Calculations on the orthorhombic CuPdCa(101) surface (Pnma) with RPBE yield an adsorption energy of CO calculated with the RPBE functional of -1.01 eV.
Calculations on the rhombohedral Ga2CuLi2(0001) surface (R-3m) with r2SCAN yield a surface energy γ of 0.52 J/m2.